Simulation summary

RPBE on rescaled rev-vdW-DF2 geometries run on interstitial H in the subsurface region of the Mo/Si-terminated tetragonal MoSi2(110) surface, H areal density 1.9 nm⁻², energetically preferred site between 2.15 and 4.3 Å deep (remark: the same calculation in rev-vdW-DF2 missed its lab check on pure metals) finished: absorption energy (H taken from gaseous ½ H2, negative if exothermic) = 1.11 eV, energy relative to H on the surface = 1.24 eV